* HfRb₂GeO₅ in Cmcm: r2SCAN meta-GGA electronic permittivity by r2SCAN 3.44
* Ca₅O₄S in R-3m: r2SCAN meta-GGA volume 15.4 Å³/atom
* VCs₃Te₄ in Pnma: r2SCAN+rVV10, Reuss's bound at 300 K Reuss bulk modulus at 300 K by r2SCAN 12.1 GPa
* TaPd3 in P63/mmc: DFT-LDA net moment 0.00 μB/atom
* Ba2Cu5Si2 in C2/m, (001) surface: r2SCAN meta-GGA surface energy 0.57 J/m2
* Na2HSiTe3O12F in Cm: HSEsol volume 11.8 Å³/atom
* TlAcTe2 in R-3m, start: r²SCAN: G0W0 from r2SCAN least direct gap by G0W0 from r2SCAN 2.70 eV, excess of the least direct gap over the band gap by G0W0 from r2SCAN 0.59 eV
* Ti4Nb2HgB10O2 in P-6m2, (0001) surface: r2SCAN meta-GGA work function 4.64 eV